protolysis reaction TaF5(g) + (CH3)2NNH2(g) → Ta(CH3N(CH3)NH)F4(g) + HF(g) by ωB97M-V//ωB97X-D3(BJ) (remark: this method missed its lab check on transition metals' reaction enthalpies) → enthalpy change of the reaction at 298 K 16.3 kJ/mol, reaction free energy ΔG at 100 °C and 1 bar 23.5 kJ/mol, reaction free energy ΔG at 200 °C and 1 bar 25.5 kJ/mol, reaction free energy ΔG at 300 °C and 1 bar 27.3 kJ/mol, reaction free energy ΔG at 400 °C and 1 bar 29.0 kJ/mol
amorphous HfO2 with 6.7 OH/nm², tetrakis(dimethylamido)hafnium adsorbed on a full inhibitor layer of methanethiol (bound by MeSH + OH* → CH3S* + H2O; 3.3 per nm²), less one molecule per cell,, 1.19 nm² of surface per supercell by transition-state theory on ωB97M-V//r2SCAN+rVV10 (remark: not checked against measurements; one patch of a glass that a learned potential made; with estimated vibrations) → Arrhenius activation energy of molecular desorption at 250 °C 1.22 eV, log10 of the molecular desorption rate constant in s⁻¹ at 150 °C 4.6, log10 of the molecular desorption rate constant in s⁻¹ at 250 °C 7.4, log10 of the molecular desorption rate constant in s⁻¹ at 350 °C 9.2
baddeleyite (O2Zr), C(O)–H(i), charge state -1, 4-fold coordinated O site, C1 symmetry by RPBE at r2SCAN's lattice (remark: the structure may be metastable in r2SCAN) → bond length r(C–H) in the defect centre 1.108 Å
amorphous ternary oxide containing indium and gallium in a mole ratio of 1 to 1, Ga atom (bonded to 4 O; to 5 O without the defect; 2.51 Å from the defect) at an O vacancy (charge 0; the missing O was bonded to 3 Ga; nearest metals Ga at 1.5 Å, Ga at 1.7 Å, Ga at 2.5 Å, In at 3.0 Å and Ga at 3.3 Å) by LAK on r2SCAN geometries (remark: such values missed their lab check; a learned potential made the glass) → ⁷¹Ga NMR quadrupolar coupling parameter C_Q 27.3 MHz
MoBr(a) → Mo(a) + Br(a) dissociation step on the Si-terminated (112) facet of tetragonal MoSi2 by optB88-vdW//rev-vdW-DF2 (remark: this method puts whole depositions too far uphill) → Δ_rE for separately adsorbed species 0.69 eV
surface reaction Co(CO)3(NO)_ads → Co(CO)3_ads + NO_ads over Co(0001) by rev-vdW-DF2 (remark: this method missed its lab check; it probably has a faster way to split) → transition-state energy relative to the gas-phase reactant -2.63 eV
atomic Cl adsorbed on bare Si(111), with adatoms and rest atoms (2×2), θ = 0.65 nm⁻² by r2SCAN+rVV10 (remark: the gap nearly closes, so it's sensitive to the cell and method) → shortest Cl(adsorbate)-Si(surface) bond length 2.09 Å
Mo(110) with 0.9 F per nm² on its terrace, etch step *MoO2F + *F → MoO2F2(g) (the Mo is an adatom, and takes F from the terrace), 1.12 nm² cell by transition-state theory on r2SCAN+rVV10 (remark: not checked against measurements; the products lie above the transition state) → log10 of the first-order rate constant k (s⁻¹) for crossing the barrier at 25 °C -0.2, log10 of the first-order rate constant k (s⁻¹) for crossing the barrier at 250 °C 5.2, log10 of the first-order rate constant k (s⁻¹) for crossing the barrier at 600 °C 8.1
gaseous GaMe2(SiMe3), name: dimethyl(trimethylsilyl)gallium by ωB97M-V//ωB97X-D3(BJ) → E(cation, optimized) − E(cation, neutral geometry) -0.84 eV
interstitial H at the metastable form of the coincidence interface of tetragonal MoSi2(110) with O-terminated α-quartz SiO2(0001), one solute atom per 1.59 nm², matched at 9:7 surface cells, rotated by 19°, SiO2 strained by 4.4% and 4% by RPBE (remark: not checked against measurements; an idealized interface, with no sites tried inside the SiO2; the partner has distorted; the clean interface may be only metastable) → ΔE_seg for the preferred segregation site, vs an interstitial site in bulk MoSi2 (<0 = bound) -1.71 eV
a-SiO2 in the dried state (surface concentration of free OH: 1.4/nm²) with Si sites that are strained and exposed, reaction AsH3 → AsH2* + H* (opening one of the surface's Si-O bonds), 1.45 nm² of surface per supercell by r2SCAN+rVV10 (remark: one patch of a glass that a learned potential made; the slab has a lower form) → d_TS(As–O) of the bond formed in the reaction 2.21 Å, d_TS(H–Si) of the bond formed in the reaction 1.57 Å, d_TS(As–H) of the bond cleaved in the reaction 1.88 Å, d_TS(O–Si) of the bond cleaved in the reaction 1.89 Å, lower limit of the transition-state imaginary frequency 370 cm-1
HfZrO4 [Cmmm], interstitial P by r2SCAN with HSE06 band edges (remark: a lower state may be missing; an unsure finite-size correction; the host's gap may be too narrow) → (+5/+3) thermodynamic transition level above the valence band edge 2.64 eV, (+5/+3) thermodynamic transition level below the conduction band edge 2.65 eV
gas-phase reaction Ti(NMe2)3(OAc) → Ti(NMe2)3 + OAc by a collision-limit estimate on ωB97M-V//PBE0-D3(BJ) (remark: not checked against measurements) → common logarithm of an upper bound on the high-pressure-limit rate constant in s⁻¹ at 200 °C -32.5, common logarithm of an upper bound on the high-pressure-limit rate constant in s⁻¹ at 300 °C -23.3, common logarithm of an upper bound on the high-pressure-limit rate constant in s⁻¹ at 400 °C -16.9
gaseous SiH3(CH2tBu)⁺, doublet, cation of: (neopentyl)silane by ωB97X-D3(BJ) → zero-point vibrational energy 4.714 eV
Ge [Fd-3m, No. 227], fully relaxed (001)[100] shear deformation by r²SCAN (remark: this method missed its lab check) → ideal shear strength (ISS) taken as the first peak in true stress 10.8 GPa, normalized ideal shear strength τ_max/G 0.161
gas-phase protolysis Ni(CH2CHCH2)Cp + HCl → Ni(CH2CHCH2)Cl + CpH by ωB97X-D3(BJ) → r(Ni–Cl) for the bond formed in the first product 2.08 Å, MBO(Ni–Cl) for the new bond in the first product 0.92, Hirshfeld charge q(Ni) in the first product 0.16 e, H–C internuclear separation for the new bond in the second-listed product 1.11 Å, Mayer bond order of the new H-C bond in the second product 0.92
CoSi2 [Fm-3m, No. 225], Si(Co) by r²SCAN → defect relaxation volume (192-site supercell) 7.4 Å³, d_min(defect–Si) 2.45 Å, net atomic charge of the Si defect atom from Bader analysis -0.79 e
amorphous InGaZnO4 with a low mass density of 5.24 g cm⁻³, O atom (bonded to 2 Ga and 1 Zn; 2.63 Å from the defect) at an O vacancy holding one H (charge -1; as H on metal; the missing O was bonded to 2 Ga and 1 Zn; nearest metals Ga at 1.8 Å, Ga at 1.9 Å, Zn at 2.4 Å, Zn at 3.1 Å and Zn at 3.3 Å) by LAK on r2SCAN geometries (remark: such values missed their lab check; a learned potential made the glass; metals trap two of the electrons, and in HSE06 such forms are almost never as stable as charge +1) → ¹⁷O quadrupolar coupling constant C_Q 5.05 MHz
dissociation of adsorbed Mo(NH2)(CO)4 into adsorbed Mo(NH)(CO)4 and H on Mo/N-terminated β-Mo2N(001) by r2SCAN+rVV10//rev-vdW-DF2 (remark: the same calculation in rev-vdW-DF2 missed its lab check; only an estimate, as no saddle converged) → activation barrier relative to the adsorbed reactant 1.19 eV
oxygen-deficient m-Hf0.5Zr0.5O2, S.G. P21/c, 6.25% of the oxygen sublattice vacant without charge compensation, stress-free, Hf16Zr16O60 SQS supercell, one configuration by r²SCAN (remark: not checked against measurements) → min(a_pc, b_pc, c_pc) 5.116 Å, intermediate pseudocubic lattice parameter 5.214 Å, longest edge of the pseudocubic cell 5.265 Å
α-In2Se3-type monolayer of In2S3 at the transition state of uniform reversal with its dipole like the polar form's, the polar form is taken with its fourfold metal below and sixfold above, in an applied vertical field D/ε0, positive upward, atoms held fixed by GGA-PBEsol (remark: not checked against measurements) → energy relative to the polar phase under an electric field of 2 V/nm 24.60 meV per 5-atom cell
ZrBe2 [P6/mmm], r2SCAN structure by HSE06 + Boltzmann transport with a constant relaxation time (remark: the same calculation in r2SCAN missed its lab check on Hall coefficients for a constant mean free path; the lattice has imaginary phonons at 295 K in one or more functionals) → normal Hall coefficient at 295 K (low field along a, negative for n-type conduction) 0.790 ×10⁻¹⁰ m³/C, normal Hall coefficient at 295 K in a weak magnetic field parallel to c (negative for n-type conduction) 4.13 ×10⁻¹⁰ m³/C, ordinary Hall coefficient R_0 in the weak-field limit at 295 K, averaged over directions (negative for electron-like carriers) 1.90 ×10⁻¹⁰ m³/C
perovskite SrTiO3 with 4 Sr replaced by Ca in a supercell of 8 formula units, one quasi-random cell, (001) film clamped to the lattice of SrMoO3, space group Pm, pseudocubic axes a ≤ b, single domain at 0 K and fixed strain by r2SCAN+rVV10 with PBEsol's Born charges and ε∞ (remark: this method missed its lab check; the perovskite cell's tilts and polarity may come from its cation order; for one orientation of the dopants; the cell is polar, so this may be a frozen ferroelectric's response; omits the quantum motion that keeps real SrTiO3 non-polar) → mean static dielectric constant ε_0 52.6, out-of-plane ε(0) 55.9, ε_a(0) 31.3, static dielectric tensor component ε_bb 70.6, c-axis static dielectric constant 55.9
amorphous 1:3:6 indium-gallium-zinc oxide, Ga atom (neighbours O at 1.92, 1.92, 1.94, 1.95 and 1.97 Å; nearest metal Ga at 2.84 Å; 4.21 Å from the defect) at an O vacancy (charge +1; the missing O was bonded to 1 Ga and 3 Zn; nearest metals Ga at 1.6 Å, Zn at 2.0 Å, Zn at 2.0 Å, Zn at 2.6 Å and Zn at 3.5 Å) by HSE06 on r2SCAN geometries (remark: not checked against measurements; a learned potential made the glass; this method's Ga and In couplings were 30 to 70% too small in two measured radicals; the isotropic part lacks core polarization; this form is never the stable one in HSE06) → A_iso(⁶⁹Ga) 42.3 MHz, principal hyperfine parameter A_ii(⁶⁹Ga), smallest by absolute value 39.6 MHz, ⁶⁹Ga hyperfine tensor eigenvalue of second-largest magnitude 40.2 MHz, largest-magnitude principal value of the ⁶⁹Ga hyperfine tensor 46.9 MHz
oxygen vacancy (V_O) in amorphous indium gallium zinc oxide with In:Ga:Zn = 10:1:1, model 7 (177 atoms/cell) by HSE06 (relaxed in HSE06) (remark: a learned potential made the glass; not checked against measurements; the highest saddle's energy is only estimated; corrected for the glass's own relaxation) → migration energy for long-range transport measured from the global-minimum site, charge state +2 1.14 eV
transformation of H2O plus SiH(OH)(AsH2)(SiH3) into Si(OH)2(AsH2)(SiH3) plus H2 under aqueous conditions, solutes in molecular (undissociated) form, 1 M in pure water, implicit solvation only by r2SCAN-D4/SMD//B3LYP-D4 (remark: checked against only a few measurements) → ΔG_rxn at 25 °C -83.0 kJ/mol
Al(C2H5)2(acac) fragment on mixed-terminated (Al/Co) CoAl(110), acac: acetylacetonate by detailed balance with unit sticking on rev-vdW-DF2 (remark: this method missed its lab check on binding energies; the program warned about an electronic state) → log10 of the rate constant for desorption in s⁻¹ at 200 °C 0.5, log10 of the rate constant for desorption in s⁻¹ at 300 °C 4.1, log10 of the rate constant for desorption in s⁻¹ at 400 °C 6.6
clean tungsten (110) surface, reaction CF3C2H4SH → C3H4F3S* + H* (by S-H scission), 1.13 nm² of surface per supercell by rev-vdW-DF2//r2SCAN+rVV10 (remark: not checked against measurements) → reaction energy to the adsorbed products, relative to the separated reactants -3.14 eV
aqueous [Ru(C2H3O3)(H2O)4]²⁺, octahedral, doublet, ligand bound by 1 alcohol OH and 1 carboxyl O, protonated at coordinated alcohol O; ligand, in any protonation state: glycolate by ωB97M-V/SMD//B3LYP-D4 with no outer waters → HOMO energy -10.209 eV, LUMO energy level (E_LUMO, potentially a diffuse state) -1.502 eV, ΔG_solv (implicit solvent) -1049.6 kJ/mol, dipole moment in the center-of-mass frame 19.68 D
Mg on In's site near the interface of amorphous Al2O3 on amorphous In3GaZn2O8, 2.4 Å into the amorphous In3GaZn2O8 from interface 1 by r²SCAN (remark: one site in one model; a metastable level in HSE06; the glass itself may hold the carrier; includes a wider rearrangement of the stack; the same calculation in HSE06 missed its lab check) → (+1/0) charge transition level above the VBM of amorphous In3GaZn2O8 0.44 eV
an antiparallel bilayer of HfS2 on H-MoTe2 in AbA BaC stacking, sites lettered from the bottom, anions in capitals, strained to a common lattice by DFT-LDA (remark: not checked against measurements; rough, as the gap is nearly or fully closed) → absolute VBM position (referenced to the vacuum above) -5.542 eV, conduction-band minimum (CBM) measured from the upper-surface vacuum level -5.537 eV
AlIr [Pm-3m, No. 221], unsupported Ø 0.81 nm nanowire with [111] axial orientation, made, 20 atoms/cell, cell formula Al10Ir10 by r²SCAN (remark: not checked against measurements) → per-atom excess energy E_exc vs. bulk (0 K) 1.101 eV per atom, excess energy per unit nominal surface area at 0 K 2.67 J/m^2